Computed values

With r²SCAN+rVV10, we obtain for amorphous Si79N11B10 at 2.330 g/cm³ (remark: a learned potential made the glass) a Young's modulus of 123 GPa, a mean coordination of 3.84, a mean bond length of 2.202 Å, a formation energy of 0.106 eV/atom and a pressure of -1.2 GPa.
With r²SCAN with HSE06's shift, we obtain for amorphous arsenic-antimony-tellurium (24 at.% As, 41 at.% Sb and 35 at.% Te) (remark: a learned potential made the glass; this method failed a lab check: Tauc gap, between like materials) a calculated Tauc gap of 0.371 eV.
Calculations on amorphous Ge50In16S21Te13 with r²SCAN with HSE06's shift (remark: a learned potential made the glass) yield a refractive index at 1550 nm of 4.484.
With r²SCAN with HSE06's shift, we obtain for amorphous Ti-Hf-Al-O (cation ratio Ti:Hf:Al = 50:37:13) (remark: a learned potential made the glass) a calculated Tauc gap of 4.21 eV and a refractive index at 633 nm of 2.207.
With r²SCAN with HSE06's shift, we obtain for amorphous germanium-silicon-arsenic-tellurium (27 at.% Ge, 12 at.% Si, 29 at.% As and 32 at.% Te) (remark: a learned potential made the glass; this method failed a lab check: Tauc gap, between like materials) a calculated Tauc gap of 0.593 eV.
Calculations on amorphous Al47Ta33La20 oxide with r²SCAN+rVV10 (remark: a learned potential made the glass) yield a density of 5.769 g/cm³, a Young's modulus of 106 GPa, a mean coordination of the cations of 5.46, a mean bond length of 2.053 Å and a formation energy of -3.27 eV/atom.
Calculations on amorphous Sn-Ga-Al-O (cation ratio Sn:Ga:Al = 40:36:24) with r²SCAN (remark: a learned potential made the glass) yield a static dielectric constant of 12.1.
Calculations on amorphous germanium-arsenic-tellurium (27 at.% Ge, 33 at.% As and 40 at.% Te) with r²SCAN with HSE06's shift (remark: a learned potential made the glass) yield a refractive index at 1550 nm of 4.365.
With r²SCAN with HSE06's shift, we obtain for amorphous silicon (2.262 g/cm3) (remark: a learned potential made the glass; this method failed a lab check: refractive index) a refractive index at 633 nm of 4.249.
Calculations on amorphous IGZO (Ga:Zn:In = 49:29:22) with r²SCAN+rVV10 (remark: a learned potential made the glass) yield a density of 5.775 g/cm³, a Young's modulus of 96.9 GPa, a mean coordination of the cations of 4.72, a mean bond length of 1.987 Å and a formation energy of -1.84 eV/atom.
With HSE, we obtain for amorphous Al-Y-Ta-Si-O (cation ratio Al:Y:Ta:Si = 55:21:15:9) (remark: a learned potential made the glass) a calculated gap with tail states of 5.21 eV.
Calculations on amorphous Si0.135C0.757N0.108:H (26 at.% H, 2.795 g/cm3) with r²SCAN with HSE06's shift (remark: a learned potential made the glass; this method failed a lab check: refractive index) yield a refractive index at 633 nm of 2.543.